Calculated properties

## second transition state in the aqueous cleavage of the Si-As bond of SiH2(OH)-AsH2 (a cluster model of arsenic-doped silicon) by HF, 3 further explicit waters, etchant at 1 mol/L, associative path; at this point: Si-As breaks and 2 H transfers
ωB97M-V/SMD//B3LYP-D4 results
Si-As Wiberg bond order (bond to the leaving group): 0.54
intrinsic atomic orbital charge on the central Si: 1.25 e
intrinsic atomic orbital charge on the leaving As: -0.16 e

## first intermediate in the aqueous cleavage of the Si-As bond of Si(OH)3-AsH2 (a cluster model of arsenic-doped silicon) by water, 3 further explicit waters, in pure water, associative path; at this point: adduct
ωB97M-V/SMD//B3LYP-D4 results
Si-As Wiberg bond order (bond to the leaving group): 0.89
intrinsic atomic orbital charge on the central Si: 1.58 e
intrinsic atomic orbital charge on the leaving As: -0.13 e

## second transition state in the aqueous cleavage of the Si-As bond of Si(OH)3-AsH2 (a cluster model of arsenic-doped silicon) by HF, 3 further explicit waters, etchant at 1 mol/L, associative path; at this point: Si-As breaks
ωB97M-V/SMD//B3LYP-D4 results
Si-As Wiberg bond order (bond to the leaving group): 0.28
intrinsic atomic orbital charge on the central Si: 1.90 e
intrinsic atomic orbital charge on the leaving As: -0.58 e